Simulation summary

HSE06 on r2SCAN geometries gives an In atom (bonded to 5 O at 2.04 to 2.38 Å) in InGaZnO₄ in the amorphous phase (non-defective cell, melt-quench realization 8) (remark: such values missed their lab check, which had only other elements; a learned potential made the glass) a quadrupole coupling C_Q of ¹¹⁵In of -311 MHz.